At the r2SCAN level, YAsO3 (space group P21/m) shows a hole mass along the a-axis of 0.56 m₀, an out-of-plane hole effective mass (⊥ ab) of 2.9 m₀ and a b-axis hole effective mass of 7.0 m₀.